Calculated properties

With r2SCAN, we obtain for Y4CuZn3 (P4/mmm) a V/N of 22.2 Å³ per atom.